PBEsol predicts that B2 GaRu (Pm-3m, No. 221) has an elastic stiffness coefficient c44 of 124.5 GPa, a Drude plasma energy ħω_p averaged over directions of 7.533 eV, a ⟨ρλ⟩ (orientational average) of 5.704 10⁻¹⁶ Ω m², a νH of 0.302, a longitudinal sound speed in the polycrystalline material of 5.861 km/s and a transverse elastic wave velocity in the polycrystal of 3.119 km/s.
PET-OMAD-S (machine-learned potential) predicts that Cs3BrCl2 (P-3m1, No. 164) has a V/N of 35.1 Å3/atom.
PET-OMat-S (machine-learned potential) gives IrNi (P-3m1) (remark: without LO-TO splitting) a highest phonon wavenumber at q = 0 (without LO–TO splitting) of 262 cm-1.
PET-MAD-S 1.6 (machine-learned potential) gives rock-salt ScN (Fm-3m) (+2.4% uniaxial strain along [110], other dimensions held) an E_strain of 7.991 meV/atom and a uniaxial stress (tension positive) of 9.360 GPa.